At the PBEsol level, Si: silicon with 2 B added and 3 Si removed, in charge state −1, structure 436ba7 shows an energy referenced to the starting point of -0.23 eV.